Computed values

* 4H-SiC in P63mc, hexagonal, C_i–S_C center, cubic-like C lattice site (k), N↑ − N↓ = 1 at charge +3 and 0 at charge +2 (moments in μB), local-minimum but not lowest-energy structure at charge +2: HSE06 + one-dimensional multiphonon theory (remark: the pair isn't bound at some charges; the repulsion is overstated; such values missed their lab check badly, and real capture can be far faster) direct NMP hole capture cross section, 300 K, charge state +2 4.2e-20 cm², direct NMP hole capture cross section, 150 K, charge state +2 1.8e-21 cm², direct NMP hole capture cross section, 450 K, charge state +2 1.7e-19 cm², hole capture coefficient C_p at 300 K by direct multiphonon capture, initial charge state +2 3.8e-13 cm³/s, local Arrhenius activation energy of the cross-section for capturing a hole at charge +2, near 300 K 0.10 eV
* m-ZrO2, Se_O, O site with 3 Zr ligands, mean bond length 2.09 Å, net spin moment 0 μB when the charge is +2 and 1 μB when it is +1, metastable geometry at charge +2: r2SCAN + one-dimensional multiphonon theory with HSE06 coupling (remark: it has rearranged away from the named sites; one charge is never the lowest (negative U); from an extrapolated curve; other routes probably dominate; depends on where the coupling is taken; such values missed their lab check badly, and real capture can be far faster) electron capture cross section by direct multiphonon emission at 300 K for the defect in charge state +2 4.6e-15 cm²
* diamond cubic Si in Fd-3m, cubic, Pt_Si–Bi_Si center, net spin moment: 0 μB for charge +1, 1 μB for charge 0: HSE06 + one-dimensional multiphonon theory (remark: the spin is unsure; the carrier changes its orbital on the way; from an extrapolated curve; such values missed their lab check badly, and real capture can be far faster) direct NMP hole capture cross section, 300 K, charge state 0 4.8e-14 cm², direct NMP hole capture cross section, 150 K, charge state 0 4.3e-14 cm², direct NMP hole capture cross section, 450 K, charge state 0 4e-14 cm², hole capture coefficient C_p at 300 K by direct multiphonon capture, initial charge state 0 7.4e-07 cm³/s, local Arrhenius activation energy of the cross-section for capturing a hole at charge 0, near 300 K -0.01 eV
* MgO in Fm-3m, cubic, Co_Mg, N↑ − N↓ equivalent to 2 μB at q = +1 and 3 μB at q = 0, higher-lying local minimum at q = +1: HISS + one-dimensional multiphonon theory with HSE06 coupling (remark: a lower electronic state was found; from an extrapolated curve; other routes probably dominate; such values missed their lab check badly, and real capture can be far faster) direct NMP hole capture cross section, 300 K, charge state 0 5e-19 cm²
* wurtzite ZnO, Sb_Zn, net spin moment: 1 μB for charge +2, 0 μB for charge +1: DD-r2SCAN + one-dimensional multiphonon theory with HSE06 coupling (remark: one charge is never the lowest (negative U); such values missed their lab check badly, and real capture can be far faster) electron capture cross section by direct multiphonon emission at 300 K for the defect in charge state +2 1.8e-14 cm², direct NMP hole capture cross section, 300 K, charge state +1 1.7e-22 cm²
* monoclinic HfO2 in P21/c, monoclinic, V_O–Si_Hf center, O site with 3 Hf ligands, mean bond length 2.08 Å, net spin moment 0 μB when the charge is -2 and 1 μB when it is -3, metastable geometry at charge -2: DD-r2SCAN + one-dimensional multiphonon theory with HSE06 coupling (remark: it has rearranged away from the named sites; a lower electronic state was found; one charge is never the lowest (negative U); from an extrapolated curve; such values missed their lab check badly, and real capture can be far faster) electron capture cross section by direct multiphonon emission at 300 K for the defect in charge state -2 6.6e-19 cm²
* rutile (TiO2), Cu_Ti, net spin moment: 2 μB for charge -1, 1 μB for charge -2: DD-r2SCAN + one-dimensional multiphonon theory with HSE06 coupling (remark: depends on the cell's size; such values missed their lab check badly, and real capture can be far faster) electron capture cross section by direct multiphonon emission at 300 K for the defect in charge state -1 5.1e-23 cm²
* wurtzite AlN in P63mc, hexagonal, Mn_Al, net spin moment: 4 μB for charge 0, 5 μB for charge -1: HSE06 + one-dimensional multiphonon theory (remark: from an extrapolated curve; other routes probably dominate; such values missed their lab check badly, and real capture can be far faster) direct NMP hole capture cross section, 300 K, charge state -1 3.4e-18 cm², direct NMP hole capture cross section, 150 K, charge state -1 3.1e-18 cm², direct NMP hole capture cross section, 450 K, charge state -1 7.5e-18 cm², hole capture coefficient C_p at 300 K by direct multiphonon capture, initial charge state -1 3.1e-11 cm³/s, local Arrhenius activation energy of the cross-section for capturing a hole at charge -1, near 300 K 0.03 eV